DFT results

oxygen vacancy (V_O) in amorphous indium zinc oxide with In:Zn = 1:2, S5 (156-atom structural model); HSE06 (relaxed in HSE06) + transition-state theory with r²SCAN prefactors (remark: a learned potential made the glass; not checked against measurements; corrected for the glass's own relaxation); activation energy for defect diffusion (charge +2, 100–400 °C): 1.47 eV; lg(D_0 / cm² s⁻¹), charge state +2, Arrhenius fit over 100–400 °C: 0.1
H at an interstitial site in amorphous In-Ga-Zn oxide (In:Ga:Zn = 1:1:2 at. ratio), S1 (162-atom structural model); HISS + transition-state theory with r²SCAN prefactors (remark: a learned potential made the glass; the activation energy is too high, to judge by measurements); activation energy for defect diffusion (charge +1, 100–400 °C): 1.46 eV; lg(D_0 / cm² s⁻¹), charge state +1, Arrhenius fit over 100–400 °C: 0.2